| compound | space group | functional | result |
|---|---|---|---|
| CaMnRhSi2 | I-4m2 | r2SCAN | net spin moment 0.6 μB per atom |
| Rb2Mg2BiSb | P4mm | r²SCAN+SOC | spin-splitting energy ΔE (VB) 0.00 meV; SOC-induced conduction-band spin splitting 0.00 meV; conduction-band spin-splitting constant α 0.12 eV Å |
| CaMgRh2Ge2 | P4mm | r2SCAN | maximum ρλ over the transport axes 20.5 ×10⁻¹⁶ Ω m² |
| Sc3Pt12Al | P4/mmm | r2SCAN | reflectivity at 450 nm 63 %; reflectivity at 550 nm 59 %; reflectivity at 633 nm 54 %; reflectivity at 650 nm 53 % |
| fluorite-type LaH2 | Fm-3m | r2SCAN | imaginary dielectric function ε_2 (interband only) at 3 eV 2.4; imaginary dielectric function ε_2 (interband only) at 5 eV 5.0 |
| Co6OF11 | P1 | r²SCAN+U | site-projected magnetic moment of O 0.36 μ_B |
| K5PdAuO2 | P4/mmm | r²SCAN+rVV10 | number of 3p electrons per potassium atom in filled states 5.9; centroid of the occupied K 3p PDOS (E_VBM = 0) -14.57 eV; number of 4d electrons per palladium atom in filled states 9.2; centroid of the occupied Pd 4d PDOS (E_VBM = 0) -1.55 eV; number of 5d electrons per gold atom in filled states 9.9; centroid of the occupied Au 5d PDOS (E_VBM = 0) -4.14 eV |
| NiFe2Se4 | Cm | r2SCAN | Bader volume averaged over Ni sites 11.1 Å^3; Bader volume averaged over Fe sites 10.9 Å^3; Bader volume averaged over Se sites 24.2 Å^3 |
| C13H10AgF3N4O3S | P-1 | r²SCAN+rVV10 | cell volume per atom 11 A^3/atom |
| PtIrTe6 | R-3 | r²SCAN+rVV10 | reflectivity at 450 nm 59 %; reflectivity at 550 nm 63 %; reflectivity at 633 nm 59 %; reflectivity at 650 nm 59 % |
| Ti2Pd2GaBi | I-42d | r2SCAN | shear modulus 45.3 GPa; elastic modulus 121 GPa; Poisson's ratio σ 0.34; D_calc 8.46 g/cm3; bulk modulus under hydrostatic loading 123 GPa; universal anisotropic index 0.40 |
| K3PuO4 | Cmmm | r2SCAN | effective mass of electrons 49.00 m0 |